Computed values

β-silicon nitride (P6_3/m), Pd(Si) defect, in its lowest form at each charge / HSE06 (remark: the spin is unsure; the supercell may bias an open shell's anisotropy; not checked against measurements) / ΔEf (q = -1, EF = E_VBM) at a hydrostatic volume change ΔV/V0 = -1.5%: 283 meV / ΔEf (q = -1, EF = E_VBM) at a hydrostatic volume change ΔV/V0 = +1.5%: -281 meV / formation enthalpy change of the defect in charge state -1 with -2% equibiaxial strain in the (001) plane, Fermi energy at the valence-band edge: 488 meV / formation enthalpy change of the defect in charge state -1 with +2% equibiaxial strain in the (001) plane, Fermi energy at the valence-band edge: -565 meV / change in defect formation energy at -1% strain under uniaxial stress along [100] for charge state -1, most favorable orientation, Fermi level at the VBM: 24 meV / change in defect formation energy at +1% strain under uniaxial stress along [100] for charge state -1, most favorable orientation, Fermi level at the VBM: -124 meV
wurtzite GaN (P63mc), interstitial Mo, in its lowest form at each charge / HSE06 (remark: not checked against measurements) / ΔEf (q = +3, EF = E_VBM) at a hydrostatic volume change ΔV/V0 = -1.5%: 351 meV / ΔEf (q = +3, EF = E_VBM) at a hydrostatic volume change ΔV/V0 = +1.5%: -338 meV / formation enthalpy change of the defect in charge state +3 with -2% equibiaxial strain in the (001) plane, Fermi energy at the valence-band edge: 998 meV / formation enthalpy change of the defect in charge state +3 with +2% equibiaxial strain in the (001) plane, Fermi energy at the valence-band edge: -532 meV / change in defect formation energy at -1% strain under uniaxial stress along [100] for charge state +3, most favorable orientation, Fermi level at the VBM: 272 meV / change in defect formation energy at +1% strain under uniaxial stress along [100] for charge state +3, most favorable orientation, Fermi level at the VBM: -65 meV
4H-silicon carbide (P6_3mc), P(C)-P(Si), in its lowest form at each charge / HSE06 (remark: not checked against measurements) / hydrostatic strain-induced shift in formation energy for charge state q = 0 at ΔV/V = -1.5%: 239 meV / hydrostatic strain-induced shift in formation energy for charge state q = 0 at ΔV/V = +1.5%: -235 meV / E_form(ε_biax = -2%) − E_form(ε_biax = 0), (001) plane, q = 0: 583 meV / E_form(ε_biax = +2%) − E_form(ε_biax = 0), (001) plane, q = 0: -614 meV / formation enthalpy change of the defect in charge state 0 with uniaxial loading along [100] to -1% strain, preferred orientation: 78 meV / formation enthalpy change of the defect in charge state 0 with uniaxial loading along [100] to +1% strain, preferred orientation: -140 meV
cubic yttrium oxide, F(O)-H(i), in its lowest form at each charge / HSE06 (remark: not checked against measurements) / hydrostatic strain-induced shift in formation energy for charge state q = 0 at ΔV/V = -1.5%: 56 meV / hydrostatic strain-induced shift in formation energy for charge state q = 0 at ΔV/V = +1.5%: -57 meV / E_f(ε) − E_f(0) for charge state q = 0, biaxial strain ε = -2% in the (001) plane, most favorable orientation: 70 meV / E_f(ε) − E_f(0) for charge state q = 0, biaxial strain ε = +2% in the (001) plane, most favorable orientation: -76 meV / formation enthalpy change of the defect in charge state 0 with uniaxial loading along [110] to -1% strain, preferred orientation: 5 meV / formation enthalpy change of the defect in charge state 0 with uniaxial loading along [110] to +1% strain, preferred orientation: -27 meV